DFT results

Q: What does r2SCAN, against HSE06's band edges give for zinc-site copper (CuZn) in ZnBa₂S₃ (Pnma, #62)?
A: The donor energy level below the bottom of the conduction band is 2.46 eV, the acceptor level position above E_v is 1.10 eV and the distance of the deepest charge transition level from the closer band edge is 1.10 eV.

Task: estimate the r2SCAN+rVV10, against HSE06's band edges result for a hydrogen interstitial defect (Hᵢ) in Zn₃HgSe₃S (Cm, #8).
Answer: donor energy level below the bottom of the conduction band 0.11 eV, acceptor level position above E_v 1.68 eV, distance of the deepest charge transition level from the closer band edge 0.11 eV and defect formation energy of interstitial hydrogen in the +1 charge state for E_F at the top of the valence band 0.45 eV

Q: What does r2SCAN, against HSE06's band edges give for N on O's site in ZnAl2O4 spinel (Fd-3m)?
A: The donor energy level below the bottom of the conduction band is 4.74 eV, the acceptor level position above E_v is 2.34 eV and the deepest-level depth for N is 2.34 eV.

Q: What does r2SCAN, against HSE06's band edges give for barium-site sodium (NaBa) in ZrPtBa₃Se₂S₄ (Cc, #9)?
A: The donor energy level below the bottom of the conduction band is 1.64 eV, the acceptor level position above E_v is 0.58 eV, the distance of the deepest charge transition level from the closer band edge is 0.58 eV, the defect PL peak position is 1.18 eV and the classical energy barrier to non-radiative capture at the defect is 0.60 eV.

Q: What does r2SCAN+rVV10, against HSE06's band edges give for a hydrogen interstitial defect (Hᵢ) in AlAgLi₂As₂ (I4̄2d, #122)?
A: The donor energy level below the bottom of the conduction band is 0.83 eV, the acceptor level position above E_v is 0.84 eV, the distance of the deepest charge transition level from the closer band edge is 0.83 eV and the defect formation energy of interstitial hydrogen in the +1 charge state for E_F at the top of the valence band is 1.17 eV.

Task: estimate the r2SCAN, against HSE06's band edges result for a fluorine interstitial defect (Fᵢ) in Al₂GeO₅ (Cc, #9).
Answer: donor energy level below the bottom of the conduction band 3.52 eV, acceptor level position above E_v 2.51 eV and distance of the deepest charge transition level from the closer band edge 2.51 eV

Q: What does r2SCAN, against HSE06's band edges give for a hydrogen interstitial defect (Hᵢ) in B₃As₂P (Imm2, #44)?
A: The donor energy level below the bottom of the conduction band is 0.87 eV, the distance of the deepest charge transition level from the closer band edge is 0.87 eV, the acceptor level position above E_v is 0.92 eV and the defect formation energy of interstitial hydrogen in the +1 charge state for E_F at the top of the valence band is 2.38 eV.

Q: What does r2SCAN, against HSE06's band edges give for a chlorine interstitial defect (Clᵢ) in Aurivillius-phase W₂Bi₂O₉ (Pbcn, #60)?
A: The donor energy level below the bottom of the conduction band is 1.68 eV, the acceptor level position above E_v is 1.89 eV and the distance of the deepest charge transition level from the closer band edge is 1.68 eV.

Q: What does a hydrogen-like model (on r2SCAN's band mass) give for a copper interstitial defect (Cuᵢ) in WBe₃N₄ (Pmn2₁, #31) (remark: a hydrogen-like estimate)?
A: The donor energy level below the bottom of the conduction band is 0.12 eV.

Task: estimate the r2SCAN+rVV10, against HSE06's band edges result for selenium-site antimony (SbSe) in SnSrSe₂ (Fd3̄m, #227).
Answer: donor energy level below the bottom of the conduction band 1.72 eV, antimony acceptor depth relative to the valence band edge 0.45 eV and distance of the deepest charge transition level from the closer band edge 0.45 eV

Q: What does r2SCAN, against HSE06's band edges give for a hydrogen interstitial defect (Hᵢ) in SnCa₄Se₂S₃ (R3̄m, #166)?
A: The donor energy level below the bottom of the conduction band is 1.37 eV, the acceptor level position above E_v is 0.81 eV, the distance of the deepest charge transition level from the closer band edge is 0.81 eV and the defect formation energy of interstitial hydrogen in the +1 charge state for E_F at the top of the valence band is 1.19 eV.

Q: What does r2SCAN+rVV10, against HSE06's band edges give for a hydrogen interstitial defect (Hᵢ) in GaBe₂CuTe₄ (I4̄, #82)?
A: The donor energy level below the bottom of the conduction band is 0.86 eV, the acceptor level position above E_v is 0.75 eV, the distance of the deepest charge transition level from the closer band edge is 0.75 eV and the defect formation energy of interstitial hydrogen in the +1 charge state for E_F at the top of the valence band is 1.35 eV.

Task: estimate the r2SCAN, against HSE06's band edges result for oxygen-site nitrogen (NO) in HfMgAg₂O₄ (P2/m, #10).
Answer: donor energy level below the bottom of the conduction band 2.97 eV, dopant acceptor level above the VBM 0.85 eV and distance of the deepest charge transition level from the closer band edge 0.85 eV

Task: estimate the r2SCAN+rVV10, against HSE06's band edges result for magnesium-site lithium (LiMg) in HgMg₂Te₃ (Pnnm, #58).
Answer: donor energy level below the bottom of the conduction band 1.53 eV, acceptor level position above E_v 0.41 eV and distance of the deepest charge transition level from the closer band edge 0.41 eV

Q: What does a hydrogen-like model (on r2SCAN's band mass) give for a hydrogen interstitial defect (Hᵢ) in Ga₃RbO₅ (Pbcm, #57) (remark: a hydrogen-like estimate)?
A: The donor energy level below the bottom of the conduction band is 0.04 eV and the distance of the deepest charge transition level from the closer band edge is 0.04 eV.

Q: What does r2SCAN, against HSE06's band edges give for a hydrogen interstitial defect (Hᵢ) in BeGeP₂ (Pna2₁, #33)?
A: The donor energy level below the bottom of the conduction band is 0.52 eV, the acceptor level position above E_v is 0.95 eV, the distance of the deepest charge transition level from the closer band edge is 0.52 eV and the defect formation energy of interstitial hydrogen in the +1 charge state for E_F at the top of the valence band is 1.27 eV.

Task: estimate the r2SCAN, against HSE06's band edges result for a hydrogen interstitial defect (Hᵢ) in ScCu₂YSe₄ (P3m1, #156).
Answer: donor energy level below the bottom of the conduction band 1.01 eV, acceptor level position above E_v 0.74 eV, distance of the deepest charge transition level from the closer band edge 0.74 eV and defect formation energy of interstitial hydrogen in the +1 charge state for E_F at the top of the valence band 1.17 eV

Task: estimate the r2SCAN, against HSE06's band edges result for a hydrogen interstitial defect (Hᵢ) in BaSb₂O₆ (P3̄1m, #162).
Answer: donor energy level below the bottom of the conduction band 0.95 eV, distance of the deepest charge transition level from the closer band edge 0.95 eV and ΔE_form(H_i, q = +1, E_F = E_VBM) for a H₂ gas reservoir -2.36 eV

Q: What does a hydrogen-like model (on r2SCAN's band mass) give for a hydrogen interstitial defect (Hᵢ) in SnIn₂CdAs₄ (I4̄2m, #121) (remark: a hydrogen-like estimate)?
A: The donor energy level below the bottom of the conduction band is 0.00 eV and the distance of the deepest charge transition level from the closer band edge is 0.00 eV.

Task: estimate the a hydrogen-like model (on r2SCAN's band mass) result for a hydrogen interstitial defect (Hᵢ) in ordered Mg₀.₅Zn₀.₅O (P4/mmm, #123) (remark: a hydrogen-like estimate).
Answer: donor energy level below the bottom of the conduction band 0.01 eV and distance of the deepest charge transition level from the closer band edge 0.01 eV

Q: What does r2SCAN, against HSE06's band edges give for a hydrogen interstitial defect (Hᵢ) in Cu₂SiTe₃ (Cmc2₁, #36)?
A: The donor energy level below the bottom of the conduction band is 0.78 eV, the acceptor level position above E_v is 0.10 eV, the distance of the deepest charge transition level from the closer band edge is 0.10 eV and the defect formation energy of interstitial hydrogen in the +1 charge state for E_F at the top of the valence band is 1.42 eV.

Q: What does r2SCAN+rVV10, against HSE06's band edges give for interstitial H in CuZnBeAlTe4 (I-4)?
A: The donor energy level below the bottom of the conduction band is 1.88 eV, the acceptor level position above E_v is 0.68 eV, the distance of the deepest charge transition level from the closer band edge is 0.68 eV and the defect formation energy of interstitial hydrogen in the +1 charge state for E_F at the top of the valence band is 1.30 eV.

Q: What does r2SCAN+rVV10, against HSE06's band edges give for phosphorus-site silicon (SiP) in GePBr (Pnma, #62)?
A: The donor energy level below the bottom of the conduction band is 1.58 eV, the acceptor level position above E_v is 1.45 eV, the distance of the deepest charge transition level from the closer band edge is 1.18 eV, the peak position of the acceptor luminescence band is 1.09 eV and the classical energy barrier to non-radiative capture at the defect is 0.82 eV.

Q: What does r2SCAN, against HSE06's band edges give for interstitial H in Ga3AlO6 (Cm)?
A: The donor energy level below the bottom of the conduction band is 0.42 eV, the acceptor level position above E_v is 4.19 eV, the distance of the deepest charge transition level from the closer band edge is 0.42 eV and the ΔE_form(H_i, q = +1, E_F = E_VBM) for a H₂ gas reservoir is -2.02 eV.

Task: estimate the r2SCAN, against HSE06's band edges result for magnesium-site lithium (LiMg) in MgYLaTeSe₃ (Pnma, #62).
Answer: donor energy level below the bottom of the conduction band 2.33 eV, acceptor level position above E_v 0.20 eV, distance of the deepest charge transition level from the closer band edge 0.20 eV, defect PL peak position 1.70 eV and classical energy barrier to non-radiative capture at the defect 1.38 eV

Task: estimate the r2SCAN, against HSE06's band edges result for a hydrogen interstitial defect (Hᵢ) in Y₂CaO₄ (Fd3̄m, #227).
Answer: donor energy level below the bottom of the conduction band 1.87 eV, distance of the deepest charge transition level from the closer band edge 1.87 eV, acceptor level position above E_v 3.94 eV and ΔE_form(H_i, q = +1, E_F = E_VBM) for a H₂ gas reservoir -1.76 eV

Q: What does r2SCAN, against HSE06's band edges give for interstitial H in CsPd2Te3 (R-3m)?
A: The donor energy level below the bottom of the conduction band is 0.40 eV, the distance of the deepest charge transition level from the closer band edge is 0.29 eV and the ΔE_form(H_i, q = +1, E_F = E_VBM) for a H₂ gas reservoir is 1.19 eV.

Task: estimate the r2SCAN, against HSE06's band edges result for oxygen-site nitrogen (NO) in Ta₄Ag₂O₁₁ (C2/c, #15).
Answer: donor energy level below the bottom of the conduction band 2.77 eV, acceptor level position above E_v 0.80 eV and distance of the deepest charge transition level from the closer band edge 0.80 eV

Task: estimate the r2SCAN, against HSE06's band edges result for a hydrogen interstitial defect (Hᵢ) in VNdO₄ (P2₁/c, #14) (remark: 4f levels left out).
Answer: donor energy level below the bottom of the conduction band 1.33 eV, acceptor level position above E_v 4.80 eV, distance of the deepest charge transition level from the closer band edge 1.33 eV and ΔE_form(H_i, q = +1, E_F = E_VBM) for a H₂ gas reservoir -2.32 eV

Q: What does r2SCAN, against HSE06's band edges give for a hydrogen interstitial defect (Hᵢ) in Ba₂B₄Se₁₃ (P2₁/c, #14)?
A: The donor energy level below the bottom of the conduction band is 1.47 eV, the distance of the deepest charge transition level from the closer band edge is 0.78 eV, the acceptor level position above E_v is 0.78 eV and the defect formation energy of interstitial hydrogen in the +1 charge state for E_F at the top of the valence band is 0.60 eV.

Q: What does r2SCAN, against HSE06's band edges give for a hydrogen interstitial defect (Hᵢ) in ErPrO₃ (Pnma, #62) (remark: 4f levels left out)?
A: The donor energy level below the bottom of the conduction band is 2.57 eV, the acceptor level position above E_v is 3.72 eV, the distance of the deepest charge transition level from the closer band edge is 2.57 eV and the ΔE_form(H_i, q = +1, E_F = E_VBM) for a H₂ gas reservoir is -1.88 eV.

Task: estimate the r2SCAN+rVV10, against HSE06's band edges result for a potassium interstitial defect (Kᵢ) in MoPoO₅ (P2₁/c, #14).
Answer: donor energy level below the bottom of the conduction band 0.55 eV and distance of the deepest charge transition level from the closer band edge 0.55 eV